gaseous NH2OH, name: hydroxylamine by binary-encounter-Bethe (BEB) theory on Hartree-Fock orbitals with an ωB97M-V threshold -> maximum total electron ionization cross section σ_max 4.46 Å²